First-principles data

According to r2SCAN+rVV10, PtNiAl₃ in P3m1, #156 has an average DOS within approximately ±0.2 eV of the Fermi level of 0.191 states/eV per atom. At the DFT-LDA level, the (110) surface of Ca2GaSi in Amm2 (8.9 Å film) shows an average DOS within approximately ±0.2 eV of the Fermi level of 0.574 states/eV per atom. At the GGA-PBEsol level, Co₃AgCu₃ in R3m, #160 shows an average DOS within approximately ±0.2 eV of the Fermi level of 0.692 states/eV per atom, a spin polarization near EF of -55.76 % and a largest local spin magnetic moment μ_spin of 1.712 μ_B. At the DFT-LDA level, CaSc₄Ni₅(110) in P4/mmm, #123 (d_slab = 6.7 Å) shows an average DOS within approximately ±0.2 eV of the Fermi level of 0.679 states/eV per atom.